{"compound": "Al8P7As", "space_group": "Pm", "system": "neutral hydrogen in an interstitial position (H_i), 32-site supercell", "method": "PBEsol", "calculated widest band gap in the vicinity of the Fermi level [eV]": 0.845, "calculated occupied-unoccupied gap [eV]": 0.000}